Computed values

Calculations on V_As near the interface of Al2O3 with cation-terminated In0.5Ga0.5As(001) (2.0 Å deep in In0.5Ga0.5As, measured from interface 1 (upper cation-terminated (001) face of In0.5Ga0.5As against Al2O3), 2 Ga + 2 In neighbours) with HSE06 hybrid DFT (remark: one site in one model; a metastable level; this method missed its lab check) yield a vertical level above valence band of In0.5Ga0.5As (charge +3 to +2) of 0.82 eV, a relaxation energy after the vertical transition (charge +3 to +2) of 0.61 eV, a vertical level above valence band of In0.5Ga0.5As (charge +2 to +3) of -0.31 eV, a relaxation energy after the vertical transition (charge +2 to +3) of 0.52 eV and a mass-weighted displacement ΔQ between the charge states (+3/+2) of 8.8 amu^½ Å. Calculations on an In vacancy in the interfacial region of pseudomorphic In0.5Ga0.5As on InP(001) (0.8 Å from interface 1 on the InP side, at a site with 2 As and 2 P nearest neighbours) with HSE06 hybrid DFT (remark: one site in one model; a metastable level; a broken-symmetry spin state; this method missed its lab check) yield a vertical level above valence band of In0.5Ga0.5As (charge -1 to -2) of 0.45 eV, a relaxation energy after the vertical transition (charge -1 to -2) of 0.25 eV, a vertical level above valence band of In0.5Ga0.5As (charge -2 to -1) of 0.06 eV, a relaxation energy after the vertical transition (charge -2 to -1) of 0.14 eV and a mass-weighted displacement ΔQ between the charge states (-1/-2) of 4.7 amu^½ Å.